Computed values

Task: estimate the r²SCAN result for a Ru dopant on a La site in A-La₂O₃ (remark: this charge state isn't settled).
Answer: Bader charge of the Ru atom (defect charge +5) 2.21 e